Computed values

[r2SCAN meta-GGA] LaMg4Ag2 (Cmmm, no. 65): CIE L* = 85, CIELAB a* (+ red, − green) = 6, b* coordinate in CIELAB colour space = 4, C* = 7
[r2SCAN meta-GGA] Ba2Au4Zn3Al (P-4m2, no. 115): CIE L* = 83, CIELAB a* (+ red, − green) = 1, b* coordinate in CIELAB colour space = -2, C* = 3
[r2SCAN meta-GGA] Ba8Au3In2 (Cmmm, no. 65): CIE L* = 67, CIELAB a* (+ red, − green) = 0.00, b* coordinate in CIELAB colour space = 3, C* = 3
[r2SCAN meta-GGA] TaWIr6 (P4/mmm): CIE L* = 83, CIELAB a* (+ red, − green) = -1, b* coordinate in CIELAB colour space = -2, C* = 2
[r2SCAN+U] Np2AmO6 (P-3m1, no. 164): CIE L* = 47, CIELAB a* (+ red, − green) = 2, b* coordinate in CIELAB colour space = 3, C* = 4
[r2SCAN meta-GGA] HoPd3S4 (Pm-3n, no. 223): CIE L* = 69, CIELAB a* (+ red, − green) = 4, b* coordinate in CIELAB colour space = 3, C* = 5
[r2SCAN+rVV10] LaY2Te3 (P-3m1): CIE L* = 56, CIELAB a* (+ red, − green) = 17, b* coordinate in CIELAB colour space = 28, C* = 33
[r2SCAN meta-GGA] La2Ge3Si (Fmmm, no. 69): CIE L* = 76, CIELAB a* (+ red, − green) = 0.00, b* coordinate in CIELAB colour space = 0.00, C* = 0.00
[r2SCAN meta-GGA] Ni3CuBe2 (P4/mmm): CIE L* = 83, CIELAB a* (+ red, − green) = 0.00, b* coordinate in CIELAB colour space = 5, C* = 5
[r2SCAN meta-GGA] HfZr5Rh6 (C2/m, no. 12): CIE L* = 77, CIELAB a* (+ red, − green) = 0.00, b* coordinate in CIELAB colour space = 7, C* = 7
[r2SCAN meta-GGA] Sr2Cu3GaSn4 (P-4m2, no. 115): CIE L* = 78, CIELAB a* (+ red, − green) = -1, b* coordinate in CIELAB colour space = 3, C* = 4
[r2SCAN meta-GGA] Mn2GaSe4 (Fd-3m, no. 227): CIE L* = 56, CIELAB a* (+ red, − green) = -4, b* coordinate in CIELAB colour space = -9, C* = 10
[r2SCAN meta-GGA] Y6Rh2Ge (Immm, no. 71): CIE L* = 77, CIELAB a* (+ red, − green) = -1, b* coordinate in CIELAB colour space = 2, C* = 3
[r2SCAN meta-GGA] AlTiN2 (P4/mmm, no. 123): CIE L* = 56, CIELAB a* (+ red, − green) = 48, b* coordinate in CIELAB colour space = 26, C* = 55
[r2SCAN meta-GGA] Hf3TiIn (Cmcm, no. 63): CIE L* = 79, CIELAB a* (+ red, − green) = 1, b* coordinate in CIELAB colour space = 4, C* = 4
[r2SCAN meta-GGA] LaScCu2Sn2 (P-3m1, no. 164): CIE L* = 73, CIELAB a* (+ red, − green) = -1, b* coordinate in CIELAB colour space = 4, C* = 4
[r2SCAN+rVV10] Sr4Ni3Bi8 (P-4m2, no. 115): CIE L* = 77, CIELAB a* (+ red, − green) = 2, b* coordinate in CIELAB colour space = 10, C* = 11
[r2SCAN meta-GGA] YPdSn2 (P4/nmm, no. 129): CIE L* = 86, CIELAB a* (+ red, − green) = -2, b* coordinate in CIELAB colour space = 19, C* = 19
[r2SCAN meta-GGA] Y2Pt9Al (Cmmm, no. 65): CIE L* = 83, CIELAB a* (+ red, − green) = -1, b* coordinate in CIELAB colour space = 4, C* = 5
[r2SCAN meta-GGA] Y6SbP2S3 (C2/m): CIE L* = 51, CIELAB a* (+ red, − green) = -2, b* coordinate in CIELAB colour space = -13, C* = 14
[r2SCAN meta-GGA] TiAs2 (Pnma, no. 62): CIE L* = 79, CIELAB a* (+ red, − green) = 0.00, b* coordinate in CIELAB colour space = -1, C* = 1
[r2SCAN meta-GGA] Ta5VSb2 (P-4m2, no. 115): CIE L* = 80, CIELAB a* (+ red, − green) = -1, b* coordinate in CIELAB colour space = 1, C* = 2
[r2SCAN meta-GGA] Sc4GeBiSe2 (P2/m): CIE L* = 70, CIELAB a* (+ red, − green) = 0.00, b* coordinate in CIELAB colour space = 4, C* = 4
[r2SCAN meta-GGA] Ca2Pd3CuSb4 (P-4m2, no. 115): CIE L* = 64, CIELAB a* (+ red, − green) = 20, b* coordinate in CIELAB colour space = -5, C* = 20
[r2SCAN meta-GGA] YPt7Sb2 (I4/mmm, no. 139): CIE L* = 81, CIELAB a* (+ red, − green) = 0.00, b* coordinate in CIELAB colour space = 3, C* = 3
[r2SCAN meta-GGA] CoPtGe4 (R-3m): CIE L* = 77, CIELAB a* (+ red, − green) = 2, b* coordinate in CIELAB colour space = 3, C* = 3
[r2SCAN meta-GGA] Ba3PtAu (C2/m, no. 12): CIE L* = 66, CIELAB a* (+ red, − green) = 9, b* coordinate in CIELAB colour space = 14, C* = 17
[r2SCAN meta-GGA] MgZn3 (R-3m): CIE L* = 89, CIELAB a* (+ red, − green) = 1, b* coordinate in CIELAB colour space = -3, C* = 3
[r2SCAN meta-GGA] Pt2AgB (R-3m, no. 166): CIE L* = 76, CIELAB a* (+ red, − green) = 6, b* coordinate in CIELAB colour space = 9, C* = 11
[r2SCAN meta-GGA] Y2Si (Cmcm, no. 63): CIE L* = 78, CIELAB a* (+ red, − green) = -5, b* coordinate in CIELAB colour space = 4, C* = 7
[r2SCAN meta-GGA] MgNi4B (P6/mmm, no. 191): CIE L* = 82, CIELAB a* (+ red, − green) = -1, b* coordinate in CIELAB colour space = 5, C* = 5
[r2SCAN meta-GGA] YZr2P3 (Immm): CIE L* = 63, CIELAB a* (+ red, − green) = 0.00, b* coordinate in CIELAB colour space = -6, C* = 6